Formula & Symmetry & Case & Method & Remark & Defect formation energy [eV] \\
\hline
cesium bismuth oxide (CsBiO2) & C2/c & neutral interstitial copper (Cu_i), 32-site supercell, all Δμ = 0 relative to the elemental phases & DFT-LDA & doubtful: it includes the strain energy of another functional's geometry & 1.51 \\
Pt8Au intermetallic & I4/mmm & neutral gold-on-platinum antisite (AuPt) (next to 1 Au and 11 Pt), Pt-rich case, periodic cell with 27 atoms & GGA-PBEsol & - & -0.10 \\
Ti3C2As & P6_3/mmc & neutral titanium vacancy (VTi) (6-fold site), 48-site supercell, all Δμ = 0 relative to the elemental phases & r²SCAN & - & 7.20 \\
TaW6Mo intermetallic & P4/mmm & neutral tungsten-on-molybdenum antisite (WMo), 32-site supercell, all Δμ = 0 relative to the elemental phases & PET-OMat-S (machine-learned potential) & - & 0.03 \\